ScVNO [P4/mmm]
functional: TPSS
net magnetic moment: 0.00 μB per atom

Ta2Au3 [I4/mmm]
functional: r2SCAN-L
density of states within about 0.2 eV of the Fermi level: 0.595 states/eV per atom

Ta$_{5}$W$_{3}$N$_{6}$ [C2/m]
functional: HSE12+SOC
density of states within about 0.4 eV of the Fermi level: 0.284 states/eV per atom

FeIr$_{2}$Zn [R$\bar{3}$m], two-up, two-down spin sequence
functional: PBEsol
remark: doubtful
density of states within about 0.4 eV of the Fermi level: 0.843 states/eV per atom
energy relative to the parallel start: 31.23 meV per Fe atom

NbSe [P6$_{3}$/mmc]
functional: PBEsol
elastic Debye temperature: 411.4 K

Ga$_{4}$Al$_{2}$PSb$_{5}$ [P3m1]
functional: SevenNet-0 (machine-learned potential)
lowest optical phonon at the zone centre (negative if imaginary): 26.42 cm⁻¹

ZrMnPd$_{6}$ [P4/mmm]
functional: r2SCAN
remark: without LO-TO splitting
highest zone-center phonon frequency: 201 cm⁻¹

Mg$_{2}$LaAu$_{2}$Ga$_{2}$ [R$\bar{3}$m]
functional: PET-MAD-S 1.6 (machine-learned potential)
remark: without LO-TO splitting
highest zone-center phonon frequency: 254 cm⁻¹

La$_{4}$Ni$_{3}$PtO$_{10}$ [P$\bar{1}$], (001) biaxial strain, ε = -2%
functional: HSE06
longest distance from Ni to its first shell of neighbours: 2.131 Å
strain normal to the (001) plane: 2.180 %

C$_{4}$H$_{10}$N$_{2}$S$_{4}$ [P2$_{1}$/c], +3% [010]/[001] shear strain
functional: HSE06+D3(BJ)
calculated band gap: 1.31 eV

SnGeAs2 [I-42d]
functional: OFR2
volume: 24.4 Å³ per atom

Hf$_{2}$Ag$_{2}$ZnF$_{14}$ [C2/m], under 7.5 GPa pressure
functional: PBEsol
remark: doubtful
hole mass (harmonic mean over directions): 2.130 m_e